SnS2, sheet, two layers, turned 180°, S over S by HSE06 -> conduction band minimum below the vacuum level 5.04 eV
GaSe, isolated sheet, bilayer, one layer rotated by 180°, Se directly above Se by rVV10 -> conduction band minimum below the vacuum level 4.21 eV
MoTe2, isolated sheet by HSE06@PBE -> conduction band minimum below the vacuum level 3.32 eV
WS2, isolated sheet, bilayer, one layer rotated by 180°, S directly above S by r2SCAN+rVV10+SOC -> conduction band minimum below the vacuum level 4.00 eV
WTe2, isolated sheet, two monolayers stacked with a 180° twist, tellurium over hollow sites by rev-vdW-DF2 -> conduction band minimum below the vacuum level 3.85 eV
WSeTe, isolated sheet, two stacked monolayers, same orientation, tellurium over hollow sites by r2SCAN+rVV10 (remark: doubtful) -> conduction band minimum below the vacuum level 4.52 eV